Simulation summary

Al4AsN3 [Pm-3m] by DFT (LDA) (remark: doubtful: the cell and its end members may not have kept one structure) → enthalpy of mixing ΔH_mix from the Fm-3m end members AlN and AlAs 777.5 meV atom⁻¹